Computed values

| compound | symmetry | method | electron effective mass m* [m0] |
|---|---|---|---|
| Y$_{2}$VPO$_{8}$ | I$\bar{4}$m2, #119 | MN15-L | 1.70 |
| LaBiO2I2 | P4mm | HSE06 | 0.27 |
| AgGa4AlS8 | P-42m | PBEsol | 0.23 |
| BaYSe$_{2}$F | P4/mmm, #123 | BEEF-vdW | 0.37 |
| cesium silver rhodium fluoride Cs$_{2}$AgRhF$_{6}$ | Fm$\bar{3}$m, #225 | r2SCAN | 0.97 |
| CaMg7SeSTe6 | Pm | r2SCAN | 0.23 |
| RbKP2F8 | C2 | BEEF-vdW | 1.70 |
| K2CdGeTe4 | I-4 | LDA | 1.91 |
| ScAuS2 | P3m1 | PBEsol | 0.79 |
| NaBiF6 | R-3 | r2SCAN | 1.25 |
| calcium aluminum titanium oxide CaAl$_{2}$TiO$_{6}$ | R$\bar{3}$, #148 | PBEsol | 2.33 |
| SbP3O4F4 | P1 | rVV10 | 0.89 |